| Crystal | Space group | System | Functional | Remark | Result |
|---|---|---|---|---|---|
| Ti-Mo compound Ti2Mo5 | R-3m, no. 166 | (0001) surface, d_slab = 19.1 Å | DFT-PBEsol | - | electronic density of states near the Fermi level (within about 0.2 eV) 0.887 states/eV per atom |
| Hf6CN2 (11-20) surface | P-31m, no. 162 | d_slab = 11.1 Å | DFT-r2SCAN | - | electronic density of states near the Fermi level (within about 0.2 eV) 0.789 states/eV per atom |
| La-Pd-Au compound La3Pd2Au3 | Cmcm, no. 63 | (110) surface, d_slab = 7.7 Å | r2SCAN+SOC | - | electronic density of states near the Fermi level (within about 0.2 eV) 0.614 states/eV per atom |
| Y-Co-Sn compound Y3Co2Sn3 | C2/m, no. 12 | (010) surface, d_slab = 6.5 Å | DFT-HSE06 | - | electronic density of states near the Fermi level (within about 0.2 eV) 0.542 states/eV per atom |
| Sr-Rh-Bi compound SrRh2Bi2 | P21/m, no. 11 | (010) surface, d_slab = 7.1 Å | DFT-PBEsol | - | electronic density of states near the Fermi level (within about 0.2 eV) 0.696 states/eV per atom |
| Ag-Al compound Ag6Al | C2/m, no. 12 | - | DFT-r2SCAN | - | electronic density of states near the Fermi level (within about 0.2 eV) 0.268 states/eV per atom |
| Pd-Ni compound Pd7Ni5 | - | (100) thin film, ca. 11 Å thick, outermost nickel exchanged for gold | DFT-HSE06 | doubtful: the cells may be in different spin or electronic states, so their differences needn't come from the stated change | electronic density of states near the Fermi level (within about 0.2 eV) 0.321 states/eV per atom; spin polarisation of the electronic states near the Fermi level -26.64 %; highest spin moment of any atom 1.429 Bohr magnetons |
| Ba-Sr-Ca compound Ba4Sr4Ca5 | I4/m, no. 87 | (100) surface, d_slab = 7.4 Å | DFT-r2SCAN | - | electronic density of states near the Fermi level (within about 0.2 eV) 1.406 states/eV per atom |
| LaRhGe | I41md | (110) surface, 6.1 Å film | HISS+SOC | - | electronic density of states near the Fermi level (within about 0.2 eV) 0.433 states/eV per atom |
| Mn-Ir compound MnIr4 | I4/m, no. 87 | (001) surface, d_slab = 7.6 Å | rev-vdW-DF2 | not the ground state | electronic density of states near the Fermi level (within about 0.2 eV) 1.323 states/eV per atom; spin polarisation of the electronic states near the Fermi level 10.21 %; highest spin moment of any atom 3.721 Bohr magnetons |
| Ca-Mg-Rh compound Ca2MgRh3 | P63/mmc, no. 194 | (10-10) surface, d_slab = 4.7 Å | r2SCAN+rVV10 | - | electronic density of states near the Fermi level (within about 0.2 eV) 0.955 states/eV per atom |
| Ti2TaMo6 | C2/m | - | vdW-DF2 | - | electronic density of states near the Fermi level (within about 0.2 eV) 0.871 states/eV per atom |
| Ti-Pt-Zn compound Ti4PtZn | - | (101) thin film, ca. 9 Å thick, outermost titanium exchanged for hafnium | DFT-HSE06 | - | electronic density of states near the Fermi level (within about 0.2 eV) 0.657 states/eV per atom |
| Ag2Te2S (010) surface | C2/m, no. 12 | d_slab = 8.5 Å | DFT-PBEsol | - | electronic density of states near the Fermi level (within about 0.2 eV) 0.359 states/eV per atom |
| NbSiSe | P4/nmm | sheet, 3 layers | LDA (VWN) | - | electronic density of states near the Fermi level (within about 0.2 eV) 0.443 states/eV per atom |
| Ta-Ru compound Ta5Ru | P4/mmm, no. 123 | (110) surface, d_slab = 6.8 Å | DFT-HSE06 | - | electronic density of states near the Fermi level (within about 0.2 eV) 0.952 states/eV per atom |
| Sr-In compound SrIn5 | P6/mmm, no. 191 | - | DFT-r2SCAN | - | electronic density of states near the Fermi level (within about 0.2 eV) 0.470 states/eV per atom |
| Ba-Al-Sn compound Ba3Al2Sn2 | - | (100) thin film, ca. 11 Å thick, outermost aluminum exchanged for indium | vdW-DF2 | - | electronic density of states near the Fermi level (within about 0.2 eV) 1.107 states/eV per atom |
| Zr-Ti-Nb compound ZrTi2Nb6 | C2/m, no. 12 | (110) surface, d_slab = 8.3 Å | EV93 | - | electronic density of states near the Fermi level (within about 0.2 eV) 1.247 states/eV per atom |
| Ag-Cu-Al compound AgCu2Al | Pmmn, no. 59 | (100) surface, d_slab = 4.3 Å | HSEsol | - | electronic density of states near the Fermi level (within about 0.2 eV) 0.410 states/eV per atom |
| La3BiSe2 | P-3m1 | (10-10) surface, 11.4 Å film | DFT (LDA) | - | electronic density of states near the Fermi level (within about 0.2 eV) 0.617 states/eV per atom |
| scandium copper germanide (ScCuGe) | P-62m, no. 189 | (10-10) surface, d_slab = 16.7 Å | HISS | - | electronic density of states near the Fermi level (within about 0.2 eV) 0.113 states/eV per atom |
| Sr-Ir-Zn compound SrIrZn2 | R-3m, no. 166 | (11-20) surface, d_slab = 6.4 Å | DFT-r2SCAN | - | electronic density of states near the Fermi level (within about 0.2 eV) 0.387 states/eV per atom |
| Nb-Mo compound Nb5Mo4 | P-3m1, no. 164 | (10-10) surface, d_slab = 7.8 Å | HSE12 | - | electronic density of states near the Fermi level (within about 0.2 eV) 0.627 states/eV per atom |